Simulation summary

DFT-r2SCAN run on arsenic triiodide (#148) finished: electron effective mass = 0.69 m_e
optB86b-vdW run on lithium chloride (#221) finished: energy difference ΔE vs. the rock salt (B1) structure = 285.6 meV/atom
MS2 run on CuPt-type GaAs0.5Sb0.5, uniaxial strain ε = -1.5% along [0001] finished: calculated band-gap energy = 0.0 eV; vs observed: unstrained GaAs0.5Sb0.5 (alloy, F-43m): band gap 0.81 eV
DFT-PBEsol run on Pt3PdGe2Si2 (#6), uniaxial strain ε = -0.8% along [001] finished: cell volume per atom = 15 A^3/atom
DFT (LDA) run on iron palladium (#221), 4.5 GPa (remark: not the ground state) finished: cell volume per atom = 13 A^3/atom
DFT-PBEsol run on α-cesium chloride (#221), biaxially strained by -0.75% in the (001) plane finished: ΔE vs. the undeformed cell = 0.622 meV/atom, mean in-plane stress σ∥ (positive = tensile) = -0.324 GPa
SCAN run on YAl2N3 (#156) finished: cell volume per atom = 13 A^3/atom
PET-OMAD-S (machine-learned potential) run on Mg5In (R32) finished: enthalpy of formation = -0.1 eV atom⁻¹
DFT-PBE run on Cd4Zn2Se3Te3 (#8) finished: shortest Zn–neighbor distance in the first coordination shell = 2.473 Å, distance from zinc to the furthest atom in its first coordination sphere = 2.681 Å
DFT-PBEsol run on ordered PbSe0.25S0.75 (#221) finished: minimum optical phonon frequency ω_min at the Γ point (imaginary modes negative) = 34.82 cm-1
DFT-PBEsol run on ordered Mg0.5Zn0.5SiN2 (#7), 20 GPa finished: calculated band-gap energy = 4.2 eV
DFT (LDA) run on ordered Sn0.5Ge2.5C (#156) finished: enthalpy of formation = 1.1 eV atom⁻¹